{"formula": "bare Ir(111)", "case": "surface Ir atom (bonded to 9 Ir, and to Al of the adsorbate; level with the adsorbate-free surface's top heavy atom; one of 2 alike) beside reacted AlHMe2 (split into CH3Al (on Ir), H (on Ir) and CH3 (on Ir)), coverage 0.98 per nm²", "xc": "RPBE ΔSCF on r²SCAN+rVV10 geometries", "remark": "its lab check passed, but had no case like this; other products may be lower", "Ir 4f7/2 core-electron binding energy (CEBE) from EF on a scale anchored to one measured line [eV]": 60.28, "Ir 4f7/2 CLS relative to the substrate component [eV]": -0.53}